Calculated properties

| Formula | System | Functional | Remark | Stable charge across the gap of Si [e] |
|---|---|---|---|---|
| Si vacancy-2H complex in the near-interface region of SiO₂ on Si(001) (model no. 2) | Si side of interface 1, d = 2.7 Å | r²SCAN | one site in one model; shallow levels aren't counted | 0.00 |